Within SevenNet-0 (machine-learned potential), HfPt₅Al₄ (P4/mmm) (remark: doubtful: the cell is unstable against strain in DFT) is found to have a second-order elastic constant C11 of 168.2 GPa, a second-order elastic constant C12 of 170.3 GPa, a second-order elastic constant C13 of 174.2 GPa, a second-order elastic constant C33 of 193.7 GPa and a second-order elastic constant C44 of 9.56 GPa. Within GGA-PBEsol, CuZnSn₂O₆ (R3) (remark: doubtful: the cell is unstable against strain in DFT) is found to have a second-order elastic constant C11 of 251.9 GPa, a second-order elastic constant C12 of 187.2 GPa, a second-order elastic constant C13 of 105.9 GPa, a second-order elastic constant C33 of 212.3 GPa and a second-order elastic constant C44 of -30.13 GPa.